{"compound": "Cs1 Hg1 Se3 Y1", "space_group": "Cmcm", "method": "r2SCAN+rVV10 shifted to the HSE06 gap", "refractive index at long wavelengths": 2.43, "electronic permittivity": 5.88, "refractive index at 589 nm": 2.63, "birefringence at long wavelengths": 0.206, "birefringence at 589 nm": 0.291, "onset of direct absorption at 1 per μm [eV]": 2.46}
{"compound": "Cu1 S2 Sc1 Se1 Sn1", "space_group": "Cmcm", "method": "r2SCAN shifted to the HSE06 gap", "refractive index at long wavelengths": 3.24, "electronic permittivity": 10.5, "refractive index at 589 nm": 3.88, "birefringence at long wavelengths": 0.168, "birefringence at 589 nm": 0.149, "onset of direct absorption at 1 per μm [eV]": 2.03}
{"compound": "Bi6 Se13 Sr4", "space_group": "P2_1/m", "method": "r2SCAN shifted to the HSE06 gap + SOC", "refractive index at long wavelengths": 4.10, "electronic permittivity": 16.8, "refractive index at 589 nm": 3.95, "birefringence at long wavelengths": 1.150, "birefringence at 589 nm": 0.359, "onset of direct absorption at 1 per μm [eV]": 0.52}
{"compound": "C6H5K2NaO7", "space_group": "P-1", "method": "r2SCAN+rVV10 shifted to the HSE06 gap", "refractive index at long wavelengths": 1.58, "electronic permittivity": 2.50, "refractive index at 589 nm": 1.59, "birefringence at long wavelengths": 0.134, "birefringence at 589 nm": 0.142, "Abbe number": 62}
{"compound": "NaPbO(AsO4)", "space_group": "C2/c", "method": "r2SCAN shifted to the HSE06 gap", "refractive index at long wavelengths": 1.91, "electronic permittivity": 3.65, "refractive index at 589 nm": 1.97, "birefringence at long wavelengths": 0.112, "birefringence at 589 nm": 0.119, "Abbe number": 18}
{"compound": "geikielite (MgTiO3)", "method": "r2SCAN shifted to the HSE06 gap", "refractive index at long wavelengths": 2.05, "electronic permittivity": 4.21, "refractive index at 589 nm": 2.10, "birefringence at long wavelengths": 0.167, "birefringence at 589 nm": 0.185, "Abbe number": 30, "experiment": "refractive index 2.19 (geikielite (hexagonal), mean index)"}
{"compound": "C18H8N4O2", "space_group": "C2/m", "method": "r2SCAN+rVV10 shifted to the HSE06 gap", "refractive index at long wavelengths": 2.03, "electronic permittivity": 4.14, "refractive index at 589 nm": 2.16, "birefringence at long wavelengths": 0.885, "birefringence at 589 nm": 1.080, "Abbe number": 9.7}
{"compound": "RbTlAg2Cl6", "space_group": "R3", "method": "r2SCAN+rVV10 shifted to the HSE06 gap", "refractive index at long wavelengths": 1.98, "electronic permittivity": 3.91, "refractive index at 589 nm": 2.19, "birefringence at long wavelengths": 0.003, "birefringence at 589 nm": 0.005, "onset of direct absorption at 1 per μm [eV]": 2.04}